Crystal  Symmetry  System  Functional  Energy of formation [eV per atom]
NiPd  #164  2/2 superlattice  PBE  0.08